formula, symmetry, case, experimental value, theory, remark, result
silicon carbide, P3̄m1, -, -, HSE06, -, HSE06 hole complexity factor 2.0; HSE06 hole effective mass along the lightest direction 0.69 m_0; HSE06 minimum direct VB1–VB2 splitting near the VBM 0.02 eV; assured HSE06 complexity factor for holes 2.0; assured hole density-of-states effective mass (HSE06) 1.64 m_0
TiMnH₄, P4/mmm, -, -, r2SCAN, -, modulus of rigidity 56 GPa; Young's modulus of elasticity 140 GPa
ThRu2P2, Pnma, -, -, r2SCAN, -, formation energy per atom -1.1 eV per atom
SrGe₃Si₄, R3̄m, -, -, r2SCAN, -, mean atomic volume 22 A^3/atom
ReAlSi, I4mm, -, -, HSE06, -, calculated E_g 0.8 eV
SiO(SeO₃), Pnma, -, -, r2SCAN+rVV10, -, mean atomic volume 15 A^3/atom
ZnGa₂ON₂, Cmc2₁, temperature: 300, -, r2SCAN, -, "lattice thermal conductivity along the c axis at 300 K (BTE, r2SCAN) 50.14 W/m·K; lattice thermal conductivity enhancement on isotopic purification at 300 K (r2SCAN) 4.8 %"
TiVTc4, P4/mmm, (110) surface, -, PBEsol, -, surface formation energy 3.0 J m-2
Cs(OF2)(PF6), P21/c, element: O, -, BSE on r2SCAN, -, BSE depth of the lowest-energy O K-edge XAS peak below the CBM 9.1 eV; linear dichroism at the O 1s absorption edge 23.00 Mb
boron oxide, Pbcn, "temperature: 300, grain: 1000", B2O3 (amorphous): thermal conductivity 0.58 W/(m K) (300 K), HSE06, -, HSE06 κ_ph(300 K) along the crystallographic c axis from the Peierls–Boltzmann equation 93.80 W/m·K
MgGa₂GeN₄, I4̄2m, -, -, HSE06, -, calculated E_g 3.5 eV
CuSi₂O₅, Pnma, temperature: 300, -, HSE06, without scattering by spins, "κ_L along the highest-κ_L direction (BTE, HSE06, 300 K) 6.33 W/m·K; mean phonon thermal conductivity κ_ph at 300 K for isotopically pure material (Boltzmann transport, HSE06) 3.44 W/m·K; HSE06 lattice thermal conductivity in the a direction at 300 K from the phonon BTE 1.12 W/m·K; κ_lat along the b axis at 300 K from the phonon Boltzmann equation in HSE06 6.33 W/m·K; HSE06 κ_ph(300 K) along the crystallographic c axis from the Peierls–Boltzmann equation 2.71 W/m·K"
Ni2MnS3, P-3m1, -, -, "r2SCAN with the gap of HSE06, with independent particles", -, 193 nm k value of the film 1.37; index of refraction of the film at 193 nm 2.15
Be₂Al₂CSe₃, P4̄m2, -, -, r2SCAN, -, density 3.98 g/cc; energy above the convex hull of competing phases 41 meV per atom; cohesive energy E_c 4.46 eV per atom
Tl₂SrF₄, I4/mmm, -, -, r2SCAN, -, minimum eigenvalue of the hole effective-mass tensor 0.89 m_0; m_h* along the heaviest direction 3.40 m_0; valence-band DOS effective mass 5.66 m_0; energy separation between the highest and second-highest valence bands at the VBM k-point 1.81 eV; minimum splitting between the top two valence bands near the VBM 1.40 eV; energy separation between the VBM and the opposite-spin valence band edge 0.00 eV
Li₂HfP₂, P3̄m1, -, -, HSE06, -, calculated minimum direct band gap 1.36 eV; calculated band gap with SOC 0.06 eV